When Na2AgSb in Cmcm is calculated with r²SCAN, the density is 4.36 g/cm³, the energy above competing phases is -49 meV/atom and the cohesive energy is 2.34 eV/atom.
When CuNi2Cl7 in P-3 is calculated with r²SCAN, the largest atomic moment is 1.57 μB, the magnetisation is 0.10 T and the lead of parallel spins over the best other order is -7 meV per magnetic atom.